Calculated properties

Formula & System & Theory & Remark & Bulk energy difference ΔE, parent phase minus monoclinic (P21/c) phase [meV per cation] \\
\hline
a free-standing (111) film of 5 cation layers cut from rhombohedral (R3) HfO2 & indexed on a 5.1 × 5.1 × 5.1 Å cell, with 1 HF taken up on each face per 44 Å² cell, faces named by its polarization as cut & PBEsol on r²SCAN+rVV10 geometries & not checked against measurements & 192.5 \\